First-principles data

r2SCAN+rVV10 predicts that C16H16NOP (#4) has a 2p orbital population per C atom (occupied states) of 2.9, a VBM-referenced center of mass of the occupied C 2p partial DOS of -5.12 eV, a 1s orbital population per H atom (occupied states) of 0.7, a VBM-referenced center of mass of the occupied H 1s partial DOS of -5.87 eV, a 3p orbital population per P atom (occupied states) of 3.1 and a VBM-referenced center of mass of the occupied P 3p partial DOS of -1.88 eV. r2SCAN predicts that PdPtZn (Pm) has a C11 of 301 GPa, a C12 of 150 GPa, a C13 of 130 GPa, a C22 of 294 GPa, a C23 of 143 GPa and a C33 of 314 GPa. r2SCAN predicts that V3As2 (#12) has a DOS at the Fermi level of 0.46 per eV per atom. r2SCAN gives VPdPt (#44) a 3d orbital population per V atom (occupied states) of 3.8, a vanadium 3d band centre (filled states only, Fermi level at zero) of -1.91 eV, a 4d orbital population per Pd atom (occupied states) of 9.2, a palladium 4d band centre (filled states only, Fermi level at zero) of -3.40 eV, a 5d orbital population per Pt atom (occupied states) of 8.9 and a platinum 5d band centre (filled states only, Fermi level at zero) of -3.74 eV. r2SCAN predicts that Ru2Rh (#12) has an imaginary part of the interband dielectric function at 3 eV of 32 and an imaginary part of the interband dielectric function at 5 eV of 7.1. r2SCAN+U+rVV10 predicts that NaTiSnCl6 (#15) has an EFG V_zz (Na) of 0.21 ×10²¹ V/m², a quadrupole asymmetry parameter for sodium of 0.04, a Na NQCC (absolute value) of 0.525 MHz, a highest nuclear quadrupole resonance frequency of sodium of 0.263 MHz, an EFG V_zz (Ti) of 8.80 ×10²¹ V/m² and a quadrupole asymmetry parameter for titanium of 0.08. r2SCAN gives HfFeAl (#74) a DOS at the Fermi level of 0.53 per eV per atom. r2SCAN+U+rVV10 gives NiMn3O8 (#166) a saturation magnetization of 0.85 T.